1. Ni(CH2CHCH2)2 adsorbed on Ni-terminated δ-Ni2Si(100) (axes b < a < c) precovered with 22.9 Ni per nm², periodic surface cell of 1.05 square nanometres: RPBE//rev-vdW-DF2 (remark: the same calculation in rev-vdW-DF2 missed its lab check on clean surfaces; close to its periodic image, so may depend on the cell's size; an adsorbed state may be short-lived) adsorption energy (negative if bound) -1.82 eV, change in adsorption energy from the clean surface (positive if weaker) -0.45 eV
2. cyclo[C(CCH2)CHCHCHCH] adsorbed on Co/Si-terminated CoSi2(110): optB88-vdW//rev-vdW-DF2 (remark: the same calculation in rev-vdW-DF2 missed its lab check) adsorption energy (negative if bound) -2.82 eV, formation energy (against CH4(g) and H2(g)) 7.27 eV
3. SiH3Cl adsorbed on the N(CH3)2-precovered Si-terminated NbSi2(10-12) surface (3.9 N(CH3)2/nm²), periodic surface cell of 1.53 square nanometres: optB88-vdW//rev-vdW-DF2 (remark: the same calculation in rev-vdW-DF2 missed its lab check on clean surfaces; an adsorbed state may be short-lived) adsorption energy (negative if bound) -0.42 eV
4. SiH2I2 adsorbate on the NiSi(111) slab with mixed Ni–Si termination and a pre-existing Ni adlayer of 7.8 atoms/nm², periodic surface cell of 1.16 square nanometres: RPBE//rev-vdW-DF2 (remark: the same calculation in rev-vdW-DF2 missed its lab check on clean surfaces; the surface itself rearranges; an adsorbate has partly split; an adsorbed state may be short-lived; it may split as it lands) adsorption energy (negative if bound) -2.44 eV
5. aniline adsorbed on fluorinated α-Al2O3(1-102), with 8.2 terminal F and 8.2 bridging F per nm², undissociated, 0.82 molecules/nm²: HSE06-D3//r²SCAN+rVV10 (remark: not checked against measurements; the surface is metastable, as it has a lower form; a bond of the surface opens) adsorption energy (negative if bound) -2.46 eV
6. (CH3)2NNH2 adsorbed on Mo(110) with a precoverage of 3.6 PF3 nm⁻², periodic surface cell of 1.12 square nanometres: rev-vdW-DF2 (remark: this method missed its lab check on clean surfaces) adsorption energy (negative if bound) -2.22 eV, change in adsorption energy from the clean surface (positive if weaker) -0.44 eV
7. EtOH adsorbed on GaAs(110), with one OH on each top Ga and one H on each top As, undissociated, 0.74 molecules/nm²: rev-vdW-DF2//r²SCAN+rVV10 (remark: not checked against measurements; the surface is metastable, as it has a lower form) adsorption energy (negative if bound) -0.79 eV
8. CoCl2 on Co/Si-terminated CoSi(100) with 8.5 preadsorbed Cl atoms/nm², periodic surface cell of 1.17 square nanometres: RPBE//rev-vdW-DF2 (remark: the same calculation in rev-vdW-DF2 missed its lab check on clean surfaces; the surface itself rearranges; the layer rearranges into a higher form than its reference, and a lower one may exist; an adsorbed state may be short-lived) adsorption energy (negative if bound) 1.01 eV, change in adsorption energy from the clean surface (positive if weaker) 3.62 eV
9. N2H4 adsorbed on Ir(111) precovered with 1.2 (EtCp) per nm², 1.61 nm² cell: optB88-vdW//rev-vdW-DF2 (remark: the same calculation in rev-vdW-DF2 missed its lab check on clean surfaces) adsorption energy (negative if bound) -1.39 eV
10. adsorbed O2 on Al-terminated NiAl(100): r²SCAN+rVV10//rev-vdW-DF2 (remark: the same calculation in rev-vdW-DF2 missed its lab check; some starts fell apart, so it may be short-lived) adsorption energy (negative if bound) -3.92 eV, formation energy (against H2O(g) and H2(g)) 1.04 eV
11. Cu(acac)2 adsorbed on Al-terminated θ-CuAl2(001) precovered with 16.4 H per nm², 1.83 nm² cell, acac: acetylacetonate: r²SCAN+rVV10//rev-vdW-DF2 (remark: the same calculation in rev-vdW-DF2 missed its lab check on clean surfaces; the surface itself rearranges; the layer rearranges into a higher form than its reference, and a lower one may exist; may include a further rebuilding of the surface) adsorption energy (negative if bound) -4.30 eV
12. SiH(CH3)3 adsorbed on Ru(0001) precovered with 1.3 hfac per nm², 1.59 nm² cell, hfac: hexafluoroacetylacetonate: r²SCAN+rVV10//rev-vdW-DF2 (remark: the same calculation in rev-vdW-DF2 missed its lab check on clean surfaces; an adsorbed state may be short-lived; it may split as it lands) adsorption energy (negative if bound) -1.47 eV
13. SiMe3Cl adsorbed on bare anatase TiO2(001), undissociated, 0.78 molecules/nm²: HSE06-D3//r²SCAN+rVV10 (remark: not checked against measurements; the real surface's reconstruction is left out; the surface is metastable, as it has a lower form; at best metastable, as a reacted form is lower in r2SCAN+rVV10) adsorption energy (negative if bound) -0.88 eV
14. Mo(CO)6/Si(100)-(2×1) with NH2 and H on opposite ends of each dimer and every NH2 on the same side of the row, undissociated, 0.85 molecules/nm²: r²SCAN+rVV10 (remark: not checked against measurements) adsorption energy (negative if bound) -0.49 eV
15. BCl3 adsorbed on GaN(10-10), with one OH on each top Ga and one H on each top N, coverage 1.01 per nm², intact: r²SCAN+rVV10 (remark: not checked against measurements; at best metastable, as a reacted form is lower in r2SCAN+rVV10; a bond of the surface opens) adsorption energy (negative if bound) -1.73 eV
16. Rh(CH2CHCH2)3 adsorbed on Rh(211) with a precoverage of 2.2 CH2CHCH2 nm⁻², periodic surface cell of 1.78 square nanometres: r²SCAN+rVV10//rev-vdW-DF2 (remark: the same calculation in rev-vdW-DF2 missed its lab check on clean surfaces; the slab's lower magnetic state isn't used) adsorption energy (negative if bound) -2.78 eV
17. Ta(NtBu)(NEt2)3 adsorbed on Ge(100)-(2×1), with one OH and one H on each dimer, and every OH on the same side of the row, coverage 0.39 per nm², intact: r²SCAN+rVV10 (remark: not checked against measurements; at best metastable, as a reacted form is lower in r2SCAN+rVV10) adsorption energy (negative if bound) -1.11 eV
18. adsorbed NH2 on 4H-SiC(000-1):H with every surface C site bearing one H, undissociated, 1.02 molecules/nm²: r²SCAN+rVV10 (remark: not checked against measurements; at best metastable, as a reacted form is lower in r2SCAN+rVV10; a bond of the surface opens) adsorption energy (negative if bound) -0.52 eV
19. Zr(NEtMe)4 adsorbed on bare C54-TiSi2(001), undissociated, 0.64 molecules/nm²: optB88-vdW (remark: not checked against measurements; the thin slab distorts; the surface is metastable, as it has a lower form) adsorption energy (negative if bound) -3.41 eV
20. CO adsorbed on the clean m-WO3(001) surface, undissociated, 0.92 molecules/nm²: RPBE-D3//r²SCAN+rVV10 adsorption energy (negative if bound) -0.40 eV
21. SiHCl3 adsorbed on Si-terminated TaSi2(10-12) precovered with 7.9 Cl per nm², periodic surface cell of 1.53 square nanometres: RPBE//rev-vdW-DF2 (remark: the same calculation in rev-vdW-DF2 missed its lab check on clean surfaces; the surface itself rearranges; the layer rearranges into a lower form than its reference; may include a further rebuilding of the surface) adsorption energy (negative if bound) 0.20 eV
22. atomic I adsorbed on Si-terminated Mo3Si(110) precovered with 7.4 Br per nm², 1.35 nm² cell: RPBE//rev-vdW-DF2 (remark: the same calculation in rev-vdW-DF2 missed its lab check on clean surfaces; the layer rearranges into a higher form than its reference, and a lower one may exist) adsorption energy (negative if bound) -0.50 eV, change in adsorption energy from the clean surface (positive if weaker) 1.53 eV
23. SiHCl3 on the Si-terminated IrSi(011) surface (axes b < a < c) with a precoverage of 5.1 F per nm², periodic surface cell of 1.57 square nanometres: rev-vdW-DF2 (remark: this method missed its lab check on clean surfaces) adsorption energy (negative if bound) -0.47 eV, change in adsorption energy from the clean surface (positive if weaker) 0.00 eV
24. CF2 adsorbed on a bare amorphous HfO2 slab, undissociated, 0.84 molecules/nm²: rev-vdW-DF2//r²SCAN+rVV10 (remark: not checked against measurements; one small patch, and a learned potential made the glass; at best metastable, as a reacted form is lower in r2SCAN+rVV10) adsorption energy (negative if bound) -1.99 eV